hexagonal calcium magnesium copper phosphide (Ca2Mg2CuP3) (P63/mmc, No. 194) / r2SCAN / mean net atomic charge of Ca from Bader analysis: 1.45 e / mean net atomic charge of Mg from Bader analysis: 1.61 e / mean net atomic charge of Cu from Bader analysis: -0.04 e / mean net atomic charge of P from Bader analysis: -2.03 e
tetragonal lanthanum silver silicide (LaAg6Si2) (P4/mmm, No. 123) / r2SCAN / mean net atomic charge of La from Bader analysis: 1.55 e / mean net atomic charge of Ag from Bader analysis: -0.14 e / mean net atomic charge of Si from Bader analysis: -0.35 e